First-principles data

amorphous Al2O3 with 7.2 OH per nm², reaction O-[C3H9Si]* + MoOCl4 → O-MoOCl3* + [C3H9Si]Cl at a full inhibitor layer of (dimethylamino)trimethylsilane (bound by SiMe3(NMe2) + H* → SiC3H9* + C2H7N; 2.7 per nm²), less one molecule per cell,, 1.11 nm² cell by HSE06-D3(BJ)//r2SCAN+rVV10 (remark: not checked against measurements; one patch of a glass that a learned potential made; the slab has a lower form) → apparent activation energy relative to the separated reactants 0.11 eV, barrier height measured from the adsorbed state 1.12 eV, final-state energy with products adsorbed, relative to reactants at infinite separation -1.55 eV, energy of the separated products relative to the separated reactants -0.82 eV
dissociative (e,2e) ionization of gas-phase W(CO)2(PH3) to PH3⁺ and neutral W(CO)2 by B2GP-PLYP-D3(BJ)//ωB97X-D3(BJ) (remark: not checked against measurements) → thermodynamic threshold (T = 0 K) 12.00 eV
AlB2-type hafnium diboride by PBEsol + Boltzmann transport with electron-phonon scattering (remark: the same calculation in r2SCAN missed its lab check) → electron-phonon resistivity at 295 K along [100] 4.28 μΩ-cm, phonon-limited electrical resistivity along c at 295 K 5.35 μΩ-cm, phonon-limited electrical resistivity at 295 K from the direction-averaged conductivity 4.58 μΩ-cm, phonon-limited electron mean free path at 295 K, calculated as ρλ divided by the phonon-limited resistivity 47.8 nm
copper (space group Fm-3m), interstitial-substitutional B-Cl pair (Cl on the Cu site), cell with 108 lattice sites, defect–defect distance 3.97 Å, 1 bridging host atom, B 6-fold coordinated to Cu by DFT-r2SCAN → change in relaxation volume upon pair formation 0.2 Å^3, maximum displacement d_max of the host atoms 0.18 Å, Bader charge on B -0.25 e, shortest B-Cu interatomic distance 1.93 Å, Bader charge on Cl -0.61 e, shortest Cl-Cu interatomic distance 2.46 Å
CH3CH2CHC adsorbate on Ir(111) by r2SCAN+rVV10//rev-vdW-DF2 (remark: the same calculation in rev-vdW-DF2 missed its lab check) → energy of formation from CH4(g) and H2(g) 2.44 eV
a-InGaZnO (In:Ga:Zn = 5:1:6), Ga atom (neighbours O at 1.86, 1.91, 1.94, 1.95 and 2.14 Å; nearest metal Zn at 2.89 Å), pristine structure from quench run 2 by DFT-r2SCAN (remark: not checked against measurements; a learned potential made the glass) → initial-state ΔBE(Ga 1s) vs. the Ga mean in the defect-free film 0.11 eV
CCCHCHCCC* fragmentation step giving CCHCHCC* + C2* on an Ru(0001) slab by harmonic transition-state theory on rev-vdW-DF2 (remark: this method missed its lab check on barriers; the barrier may be too low, as DFT didn't follow the whole path) → log₁₀ of the forward rate constant kf (s⁻¹) at 200 °C 1.2, log₁₀ of the forward rate constant kf (s⁻¹) at 300 °C 3.3, log₁₀ of the forward rate constant kf (s⁻¹) at 400 °C 4.7, lg(k_rev/s⁻¹) at 300 °C, site-normalised, unit coverages 2.6
formation of surface-bound CHCHCHCCH from adsorbed cyclo[CCHCHCHCH] on the Si termination of IrSi(011) (lattice constants b < a < c) by RPBE//rev-vdW-DF2 (remark: the barrier may be too low, as DFT didn't follow the whole path) → forward barrier Ea,fwd, referenced to the adsorbed reactant 1.04 eV
second transition state of H3PO4-aided water attack on the silicon nitride model cluster Si(NH2)3-N(SiH3)2 in aqueous solution (Si–N cleavage pathway), 3 further explicit waters, etchant at 1 mol/L, associative path; at this point: 2 H transfers by ωB97M-V/SMD//B3LYP-D4 → WBI(Si–N_leaving) 0.70, IAO partial charge of the central Si 1.72 e, net atomic charge of the leaving N from IAO population analysis -1.34 e
single-layer SnTe with the SnS-type structure, ε_biaxial = +1%, optimised from a polar initial guess by DFT-r2SCAN (remark: not checked against measurements) → σ_2D along the armchair direction (tensile > 0) 0.31 N/m, 2D normal stress along the zigzag axis (tension positive, compression negative) 0.53 N/m
added Li atom in a-Zr2Al2O7, total cell charge 0, mean over cells of the lowest-energy site by HSE06 on r2SCAN geometries (remark: not checked against measurements; a learned potential made the glass; charge or spin leaves the guest in some cells) → solution energy relative to a free lithium atom -2.18 eV
disordered RuO2 layer on Ru(0001), with 3.8 OH per nm² (a model of ruthenium's native oxide) versus amorphous SiO2 with 4.1 OH per nm², initial uptake of MoCl5 after the inhibitor (dimethylamino)trimethylsilane (100 Pa; a layer with a one-molecule gap in each cell wherever it stays), partial pressure of the precursor: 10 Pa by transition-state theory on r2SCAN+rVV10 (no better than guessing on published processes) (remark: this method missed its lab check on sticking probabilities; first steps on ideal surfaces, not a film's selectivity; one patch of a glass that a learned potential made; the limits are for a further step that takes 1 s or no time; the slab has a lower form; this approach missed its lab check on selectivity; uptake on oxidised Ru may be too low) → lower-bound log₁₀ uptake-rate ratio, oxidised Ru/SiO2, at 250 °C 1.0, upper limit of log10 of the uptake rate on oxidised Ru over that on SiO2 at 250 °C 6.2
Si(001)-2x1 with a chemisorbed H layer, band of the Ge-H stretch of GeH bonded to three Si (one mode per cell) at the reacting site after the step H* + H* → H2(g) (with one atom from each of two neighbouring top atoms that aren't dimerised (SiH-H and GeH-H); each site atom also has an outer H), 2.4 nm² per periodic cell by DFT-PBEsol (remark: the product may have lower forms) → average length of the stretching bonds 1.546 Å
the reaction CH3C(CH2)OH* → CH3C(CH)OH* + H* on Rh(211) by harmonic transition-state theory on optB88-vdW//rev-vdW-DF2 (remark: the same calculation in rev-vdW-DF2 missed its lab check on barriers) → log₁₀ of the forward rate constant kf (s⁻¹) at 200 °C 9.1, log₁₀ of the forward rate constant kf (s⁻¹) at 300 °C 9.8, log₁₀ of the forward rate constant kf (s⁻¹) at 400 °C 10.4, lg(k_rev/s⁻¹) at 300 °C, site-normalised, unit coverages 8.2, log10 γ at 300 °C, γ = reaction probability per gas-surface collision 0.0
gas-phase abstraction Rh(Me-amd)(CO)2 + H → Rh(CH3NC(CH3)NCH2)(CO)2 + H2, Me-amd: N,N'-dimethylacetamidinate by PBE0-D3(BJ)//ωB97X-D3(BJ) (remark: the same calculation in ωB97M-V missed its lab check on transition metals' reaction enthalpies) → enthalpy change of the reaction at 298 K -71.6 kJ mol⁻¹
O-site N dopant in amorphous InGaZnO (In/Ga/Zn = 3/1/1), site average, EF at the conduction-band edge, referenced to ½N2 and ½O2 by HISS (remark: a learned potential made the glass; not checked against measurements, and a related check on crystals missed) → defect formation energy, q = +1 5.78 eV, defect formation energy, q = -1 3.97 eV